First-principles data

SrGaF5 [C2/c, monoclinic] was studied in SevenNet-l3i5 (machine-learned potential), where its formation energy from the elements equals -3.25 eV atom⁻¹.

As measured, CaMoO4 (I41/a) has a formation enthalpy of -1546 kJ/mol (tetragonal, 298 K). scheelite-type CaMoO4 was studied in DFT (PBEsol), where its formation energy from the elements equals -2.59 eV atom⁻¹.

Sr3MgIn [Cmcm, orthorhombic] was studied in hybrid DFT (HSE06) (remark: doubtful: it includes the strain energy of another functional's geometry), where its formation energy from the elements equals -0.23 eV atom⁻¹.

Within r2SCAN+SOC, VHf2TaC4 [R-3m, rhombohedral] (remark: doubtful: it includes the strain energy of another functional's geometry) is found to have a formation energy from the elements of -0.87 eV atom⁻¹.

LaRuGe3 [I4mm, tetragonal] was studied in r2SCAN+SOC (remark: doubtful: it includes the strain energy of another functional's geometry), where its formation energy from the elements equals -0.66 eV atom⁻¹.

Zr4CoPd [P4/mcc, tetragonal] was studied in hybrid DFT (HSE06) (remark: doubtful: it includes the strain energy of another functional's geometry), where its formation energy from the elements equals -0.29 eV atom⁻¹.

Nb8Al [Fmmm, orthorhombic] was studied in PET-MAD-S 1.6 (machine-learned potential), where its formation energy from the elements equals -0.07 eV atom⁻¹.

Sr2CaMgCu4P4 [C2/m, monoclinic] was studied in DFT (PBEsol) (remark: doubtful: it relaxed to a cell whose proportions differ from the given one's by over 8%), where its formation energy from the elements equals -0.76 eV atom⁻¹.

Within hybrid DFT (HSE06), Ba2Mn2AlIn5 [I4/mmm, tetragonal] (remark: not the ground state; doubtful) is found to have a formation energy from the elements of -0.06 eV atom⁻¹.

Within hybrid DFT (HSE06), BaCaAs2 [P-6m2, hexagonal] (remark: doubtful: it includes the strain energy of another functional's geometry) is found to have a formation energy from the elements of -1.23 eV atom⁻¹.

Within DFT (PBEsol), Ga2Al3O8 [C2/m, monoclinic] is found to have a formation energy from the elements of -2.49 eV atom⁻¹.

Within DFT-LDA, CaMgAu5 [I-4m2, tetragonal] (remark: doubtful: it includes the strain energy of another functional's geometry) is found to have a formation energy from the elements of -0.52 eV atom⁻¹.